compound & symmetry & system & theory & surface energy γ [J m-2] \\
\hline
BiInO4 & P2/c & (111) surface, ending in O over O & r2SCAN meta-GGA & 0.87 \\